Within r²SCAN, intermetallic Ti₃RhIr₂Ga₃ [No. 189] is found to have a states at the Fermi level of 0.15 per eV per atom.